Computed values

orthorhombic CaCl2 (Pnnm) was studied in r²SCAN, where its lowest zone-center optical phonon frequency (negative if imaginary) equals 44.43 cm^-1. Within rSCAN, CoPtNi2 (P4mm) is found to have a density of states within about 0.2 eV of the Fermi energy of 1.135 states/eV per atom, a Fermi-surface average of vF of 3.196 10⁵ m/s, a spin polarisation near the Fermi level of -70.90 % and a maximum local spin moment of 2.019 Bohr magnetons.